First-principles data

| Crystal | Symmetry | Theory | Result |
|---|---|---|---|
| monoclinic AuSc₄Se₂S | P2/m | r²SCAN | minimum scandium–sulfur bond distance d_min 2.66 Å; minimum gold–scandium bond distance d_min 2.70 Å; minimum scandium–selenium bond distance d_min 2.74 Å |
| monoclinic Ta₂V₄Ga₃C₃ | C2/c | r²SCAN | minimum vanadium–carbon bond distance d_min 2.03 Å; minimum tantalum–carbon bond distance d_min 2.14 Å; minimum vanadium–gallium bond distance d_min 2.69 Å |
| monoclinic Ba₂LaZrO₆ | C2/m | r²SCAN | minimum zirconium–oxygen bond distance d_min 2.10 Å; minimum lanthanum–oxygen bond distance d_min 2.36 Å; minimum barium–oxygen bond distance d_min 2.68 Å |
| orthorhombic V₂MnSi | Ama2 | r²SCAN | minimum vanadium–manganese bond distance d_min 2.28 Å; V–V nearest-neighbor distance 2.28 Å; minimum manganese–silicon bond distance d_min 2.55 Å |
| tetragonal YCoCuGe₂ | I4̄m2 | r²SCAN | minimum cobalt–germanium bond distance d_min 2.39 Å; minimum copper–germanium bond distance d_min 2.39 Å; minimum yttrium–germanium bond distance d_min 3.10 Å |
| orthorhombic Y₃Cu₂ | Cmmm | r²SCAN | Cu–Cu nearest-neighbor distance 2.59 Å; minimum yttrium–copper bond distance d_min 2.84 Å |
| ScSbTe | I4/mmm | r2SCAN+rVV10 | Sb–Sb nearest-neighbor distance 2.92 Å; minimum scandium–tellurium bond distance d_min 3.04 Å |
| orthorhombic RhS₂ | Pnma | r²SCAN | S–S nearest-neighbor distance 2.20 Å; minimum rhodium–sulfur bond distance d_min 2.30 Å |
| SrVMnP2 | I-4m2 | r²SCAN | minimum manganese–phosphorus bond distance d_min 2.41 Å; minimum vanadium–phosphorus bond distance d_min 2.41 Å; minimum strontium–phosphorus bond distance d_min 3.27 Å |
| monoclinic Tl₂CrS₃ | C2/c | r2SCAN+rVV10 | minimum chromium–sulfur bond distance d_min 2.19 Å; minimum thallium–sulfur bond distance d_min 3.04 Å |
| NiRhCuIn | F-43m | r²SCAN | minimum nickel–copper bond distance d_min 2.62 Å; minimum nickel–indium bond distance d_min 2.62 Å; minimum rhodium–copper bond distance d_min 2.62 Å |
| Y2AuO2 | I4/mmm | r²SCAN | minimum yttrium–oxygen bond distance d_min 2.22 Å; minimum yttrium–gold bond distance d_min 3.31 Å |